Simulation summary

Task: estimate the optB88-vdW//r2SCAN+rVV10 result for (cyclopentadienyl)tris(dimethylamido)hafnium adsorbed on a full inhibitor layer of butylphosphonic acid (bound by BuPO3H2 + OH* → PC4H10O3* + H2O; 3.4 per nm²), less one molecule per cell, on OH-terminated amorphous SiO2 (4.1 OH nm⁻²) (surface cell area 1.45 nm²) (remark: not checked against measurements; one patch of a glass that a learned potential made; the slab has a lower form).
Answer: ΔE_ads for the molecularly adsorbed state (negative = stable) -1.40 eV